Simulation summary

Compound, Space group, Case, Theory, Remark, Substitution energy E_sub [eV]
ordered Ge₀.₂₅Si₀.₇₅, #156, "magnesium substituting for silicon (next to 1 Ge and 3 Si), on 1 of 27 sublattice sites", MACE-MPA-0 (machine-learned potential), -, 1.25
ordered In₀.₄Ga₀.₂Al₀.₄Sb, #8, "lead substituting for aluminum (site 1 of 2), on 1 of 6 sublattice sites", r2SCAN meta-GGA, doubtful: it includes the strain energy of another functional's geometry, 0.91
Ga2BP3, Pm, "Zn substituting for Ga (site 4 of 4), 1 in 8", DFT (PBE), -, 0.65
Ti₃InN₄, #221, "oxygen substituting for nitrogen (next to 6 Ti), on 1 of 16 sublattice sites", DFT (PBEsol), -, -2.04